Calculated properties

## rhombohedral Bi2Se3 (space group #166), Er incorporated on the Bi sublattice
hybrid DFT (HSE06) results
remark: this method missed its lab check
only stable charge state: 0.00 e

## GaAlSb2 (space group #115), In incorporated on the Al sublattice, an ordered alloy
hybrid DFT (HSE06) results
only stable charge state: 0.00 e